First-principles data

r2SCAN+rVV10 shifted to the HSE06 gap predicts that RbVSe2 (Fddd) has a calculated energy difference ΔE (absorption onset minus band gap) of 0.00 eV, a direct optical absorption onset E_onset at 10 μm⁻¹ of 1.89 eV, an α at 589 nm (direct transitions only) of 30 per μm and a η_max of an ideal 0.5 μm thick solar cell (direct transitions only) of 25.5 %.